Within DFT-HSE06, Li2NdAlO4 (space group I-42m) (remark: 4f levels left out) is found to have a computed band gap of 6.36 eV.